First-principles data

D022 Al3V; GGA-PBE; lowest plasma frequency of any direction: 1.14 eV; highest plasma frequency of any direction: 1.39 eV; root-mean-square Fermi velocity: 1.86 10⁵ m/s; resistivity times mean free path: 73.7 10⁻¹⁶ Ω m²; resistivity times mean free path, along the best axis: 56.9 10⁻¹⁶ Ω m²; resistivity times mean free path, along the worst axis: 86.4 10⁻¹⁶ Ω m²
Cu2PdGa (space group F-43m); GGA-PBE; lowest plasma frequency of any direction: 8.26 eV; highest plasma frequency of any direction: 8.26 eV; root-mean-square Fermi velocity: 10.16 10⁵ m/s; resistivity times mean free path: 7.3 10⁻¹⁶ Ω m²; resistivity times mean free path, along the best axis: 7.3 10⁻¹⁶ Ω m²; resistivity times mean free path, along the worst axis: 7.3 10⁻¹⁶ Ω m²
Sc3Ru2Ge3 (space group Cmcm); GGA-PBEsol; lowest plasma frequency of any direction: 1.58 eV; highest plasma frequency of any direction: 2.68 eV; root-mean-square Fermi velocity: 2.67 10⁵ m/s; resistivity times mean free path: 30.9 10⁻¹⁶ Ω m²; resistivity times mean free path, along the best axis: 20.4 10⁻¹⁶ Ω m²; resistivity times mean free path, along the worst axis: 49.3 10⁻¹⁶ Ω m²
hexagonal Ta3AsSe3 (space group P63/m); GGA-PBEsol; lowest plasma frequency of any direction: 1.33 eV; highest plasma frequency of any direction: 2.28 eV; root-mean-square Fermi velocity: 2.71 10⁵ m/s; resistivity times mean free path: 48.8 10⁻¹⁶ Ω m²; resistivity times mean free path, along the best axis: 28.0 10⁻¹⁶ Ω m²; resistivity times mean free path, along the worst axis: 77.6 10⁻¹⁶ Ω m²
trigonal palladium hydride PdH (space group P3m1); r²SCAN; lowest plasma frequency of any direction: 6.43 eV; highest plasma frequency of any direction: 6.66 eV; root-mean-square Fermi velocity: 8.19 10⁵ m/s; resistivity times mean free path: 9.4 10⁻¹⁶ Ω m²; resistivity times mean free path, along the best axis: 8.9 10⁻¹⁶ Ω m²; resistivity times mean free path, along the worst axis: 10.6 10⁻¹⁶ Ω m²
B19 Mg0.5Cd0.5; r²SCAN; lowest plasma frequency of any direction: 6.12 eV; highest plasma frequency of any direction: 7.34 eV; root-mean-square Fermi velocity: 11.59 10⁵ m/s; resistivity times mean free path: 13.2 10⁻¹⁶ Ω m²; resistivity times mean free path, along the best axis: 11.5 10⁻¹⁶ Ω m²; resistivity times mean free path, along the worst axis: 15.4 10⁻¹⁶ Ω m²
hexagonal Y3Ag5 intermetallic (space group P-62m); r²SCAN; lowest plasma frequency of any direction: 3.07 eV; highest plasma frequency of any direction: 3.78 eV; root-mean-square Fermi velocity: 3.83 10⁵ m/s; resistivity times mean free path: 19.8 10⁻¹⁶ Ω m²; resistivity times mean free path, along the best axis: 15.0 10⁻¹⁶ Ω m²; resistivity times mean free path, along the worst axis: 23.6 10⁻¹⁶ Ω m²
ThCr2Si2-type Ir2LuSi2; r²SCAN; lowest plasma frequency of any direction: 3.99 eV; highest plasma frequency of any direction: 5.57 eV; root-mean-square Fermi velocity: 6.04 10⁵ m/s; resistivity times mean free path: 16.5 10⁻¹⁶ Ω m²; resistivity times mean free path, along the best axis: 12.0 10⁻¹⁶ Ω m²; resistivity times mean free path, along the worst axis: 20.4 10⁻¹⁶ Ω m²
YRuP (space group Pnma); r²SCAN; lowest plasma frequency of any direction: 1.91 eV; highest plasma frequency of any direction: 2.40 eV; root-mean-square Fermi velocity: 2.74 10⁵ m/s; resistivity times mean free path: 30.2 10⁻¹⁶ Ω m²; resistivity times mean free path, along the best axis: 23.9 10⁻¹⁶ Ω m²; resistivity times mean free path, along the worst axis: 35.0 10⁻¹⁶ Ω m²
CrB-type SrSi; r²SCAN; lowest plasma frequency of any direction: 1.39 eV; highest plasma frequency of any direction: 3.00 eV; root-mean-square Fermi velocity: 4.45 10⁵ m/s; resistivity times mean free path: 45.2 10⁻¹⁶ Ω m²; resistivity times mean free path, along the best axis: 27.9 10⁻¹⁶ Ω m²; resistivity times mean free path, along the worst axis: 95.3 10⁻¹⁶ Ω m²
ZrNbCAs (space group P-3m1); r²SCAN; lowest plasma frequency of any direction: 3.04 eV; highest plasma frequency of any direction: 3.17 eV; root-mean-square Fermi velocity: 5.83 10⁵ m/s; resistivity times mean free path: 30.4 10⁻¹⁶ Ω m²; resistivity times mean free path, along the best axis: 28.9 10⁻¹⁶ Ω m²; resistivity times mean free path, along the worst axis: 33.9 10⁻¹⁶ Ω m²
hexagonal Ru3Zr3SiAs2 (space group P-62m); r²SCAN; lowest plasma frequency of any direction: 2.31 eV; highest plasma frequency of any direction: 4.90 eV; root-mean-square Fermi velocity: 3.54 10⁵ m/s; resistivity times mean free path: 16.1 10⁻¹⁶ Ω m²; resistivity times mean free path, along the best axis: 8.3 10⁻¹⁶ Ω m²; resistivity times mean free path, along the worst axis: 30.2 10⁻¹⁶ Ω m²